Simulation summary

At the r²SCAN+rVV10 level, CsYIn2Cl6 (space group R3) shows a distance to the next valence band of 0.28 eV.

According to r²SCAN+rVV10, Se2F (space group P1) has a distance to the next valence band of 1.40 eV.

At the r²SCAN level, NaUO5B (space group Pbcm) shows a distance to the next valence band of 0.00 eV.

According to r²SCAN+rVV10, C13H17ClN2O3S (space group P-1) has a distance to the next valence band of 0.19 eV.